Simulation summary

When [SnCl3(OH)3]2− in water (octahedral, singlet) is calculated with B3LYP-D4/C-PCM with no outer waters, the shortest bond length from Sn to Cl is 2.519 Å, the longest bond length from Sn to Cl is 2.553 Å, the shortest bond length from Sn to hydroxide is 2.056 Å and the longest bond length from Sn to hydroxide is 2.061 Å.
When [SnCl4(H2O)2] dissolved in water (octahedral, singlet) is calculated with B3LYP-D4/C-PCM with no outer waters, the shortest bond length from Sn to Cl is 2.405 Å, the longest bond length from Sn to Cl is 2.414 Å and the bond length from Sn to water is 2.273 Å.
We ran B3LYP-D4/C-PCM with no outer waters on the aqueous species SnCl5(H2O)⁻ (octahedral, singlet) and found that its shortest bond length from Sn to Cl is 2.434 Å, its longest bond length from Sn to Cl is 2.457 Å and its bond length from Sn to water is 2.328 Å.